GaAlNP (P3m1), on the lattice of GaAlNAs by SevenNet-l3i5 (machine-learned potential) (remark: without LO-TO splitting) => highest Γ-point phonon frequency 627 cm⁻¹
NaAcTe2 (P6_3/mmc) by r2SCAN (remark: without LO-TO splitting) => highest Γ-point phonon frequency 150 cm⁻¹
CdSc3N (Pm-3m), in the unit cell of MgSc3N by r2SCAN (remark: without LO-TO splitting) => highest Γ-point phonon frequency 403 cm⁻¹
BeZn2S3 (Imm2) by BLYP+U (remark: without LO-TO splitting) => highest Γ-point phonon frequency 493 cm⁻¹
Zn6S2TeSe3 (P1), +1.5% uniaxial strain along [001] by r2SCAN (remark: without LO-TO splitting) => highest Γ-point phonon frequency 305 cm⁻¹
NiCuAl2 (P4/mmm) by EAM (force field) (remark: without LO-TO splitting) => highest Γ-point phonon frequency 317 cm⁻¹
La3TaO7 (Cmcm), on the lattice of Y3TaO7 by r2SCAN (remark: without LO-TO splitting) => highest Γ-point phonon frequency 947 cm⁻¹
Ga2Al3N3P2 (R3m), at 2.5 gigapascals by SevenNet-0 (machine-learned potential) (remark: without LO-TO splitting) => highest Γ-point phonon frequency 693 cm⁻¹